Task: estimate the transition-state theory on r2SCAN+rVV10 (no better than guessing on published processes) result for the initial uptake of bis(cyclopentadienyl)ruthenium with no inhibitor on Mo(110)(2×1)-O with O at θ = 0.5 in threefold hollows compared to a-SiO2 with 4.1 OH per nm² (precursor pressure of 10 Pa) (remark: this method missed its lab check on sticking probabilities; first steps on ideal surfaces, not a film's selectivity; one patch of a glass that a learned potential made; the slab has a lower form; this approach missed its lab check on selectivity; uptake on O-covered Mo may be too high).
Answer: lg(uptake rate on O-covered Mo / uptake rate on SiO2) at 150 °C 15.5, lg(uptake rate on O-covered Mo / uptake rate on SiO2) at 250 °C 11.7 and lg(uptake rate on O-covered Mo / uptake rate on SiO2) at 350 °C 9.2